Calculated properties

DFT-HSE06 gives Fe-site Ni (Ni_{Fe}) in F6 Fe1 V1 in R3̄, no. 148 (1 in 4) a calculated gap between filled and empty levels of 0.000 eV, a net spin moment of the cell of 10 μB and a largest spin moment on one atom of 4.348 μB. MACE-MPA-0+D3(BJ) (machine-learned potential) gives Te-site Sb (Sb_{Te}) in Bi1 Br1 Ca4 Te2 in I4/mmm, no. 139 (1 in 10) a substitution energy of 1.3 eV. DFT-HSE06 predicts that S2 Se1 Te1 Tl8 in P1̄, no. 2 (remark: doubtful: it relaxed to a cell whose proportions differ from the given one's by over 8%) has a shear modulus (Hill average) of 5.66 GPa, a Young's modulus (Hill average) of 14.40 GPa, a highest zone-centre vibration of the computed cell of 175.7 cm⁻¹, an energy of mixing from Tl4SSe and Tl4STe in the C2/m structure of 1.982 meV/atom, a Poisson's ratio (Hill average) of 0.272 and a longitudinal speed of sound in a polycrystal of 1.552 km/s. PBEsol+DMFT predicts that C1 O2 Ti6 in P3̄1m, no. 162 has a largest lasting moment of a d shell in the paramagnet of 0.147 μB and a largest instantaneous moment of a d shell of 1.591 μB. DFT-PBEsol gives CuNiO2 in C2/m a volume of 9 Å³/atom. DFT-r2SCAN gives La-site Cd (Cd_{La}) (6-fold site) in La4 O12 Ti3 in R3̄, no. 148 (1 in 8) a net spin moment of the cell of 1 μB and a largest spin moment on one atom of 0.075 μB. DFT-r2SCAN gives Au3 Sc3 Sn2 Zn1 in Amm2, no. 38 (remark: doubtful: the k-mesh, or the interpolation on it, may be too coarse) a lattice constant a of 3.753 Å, a lattice constant b of 13.05 Å and a lattice constant c of 7.326 Å. MS1 predicts that a two-dimensional (2D) nanosheet of Ge1 Te1 in R3̄m, no. 166 (3 layers) (remark: doubtful: the gap is so narrow that the bands may be crossed or inverted) has a calculated smallest direct gap of 0.273 eV. HISS gives the (100) Al2 B2 Fe2 Pd1 surface in Cmmm, no. 65 (4.3 Å film) a calculated band gap of 0.0 eV. DFT (LDA) predicts that the (100) Cu2 La3 Zn7 surface in C2/m, no. 12 (8.8 Å film) has a density of states within about 0.2 eV of the Fermi level of 0.731 states/eV per atom. DFT-PBEsol predicts that the (100) Co1 Cu2 O2 S2 Sr2 surface in I4/mmm, no. 139 (5.7 Å film) has a net moment of 0.3 μB/atom. DFT-r2SCAN gives a neutral Fe antisite on the Ga site (Fe_{Ga}) in Fe6 Ga1 Ir1 in R3̄m, no. 166 (32-atom cell, from the pure elements) a defect formation energy of 0.0 eV. DFT-r2SCAN predicts that the (110) surface of HfTi3Si4 in Pmc21 (8.3 Å film) has a work function of 3.7 eV. PET-MAD-S 1.6 (machine-learned potential) predicts that a neutral Te vacancy (site 1 of 6) in Cd4Hg3SeTe6 in P1 (28-atom cell, from the pure elements) has a defect formation energy of 1.9 eV. DFT-PBEsol predicts that ScNb2B6 in P6/mmm has a lowest optical phonon at the zone centre (negative if imaginary) of 239.6 cm⁻¹. DFT-PBEsol gives the (110) La1 Pd1 Ru1 Y1 surface in F4̄3m, no. 216 (4.9 Å film) a surface energy of 0.9 J/m2.